| compound | symmetry | case | method | result |
|---|---|---|---|---|
| hafnium diboride (HfB<sub>2</sub>) | P6/mmm | migration of the Nb interstitial | r²SCAN | magnetic moment of Nb (in the lowest state) 0 μB; relaxation volume (in the lowest state) 33.1 Å³; shortest Nb-B distance (in the lowest state) 1.99 Å; shortest Nb-Hf distance (in the lowest state) 2.48 Å |
| nickel disilicide (NiSi<sub>2</sub>) | Fm-3m | migration of the Nb interstitial | r²SCAN | magnetic moment of Nb (at the transition state) 0 μB; relaxation volume (at the transition state) 26.6 Å³; shortest Nb-Si distance (at the transition state) 2.39 Å; shortest Nb-Ni distance (at the transition state) 2.65 Å |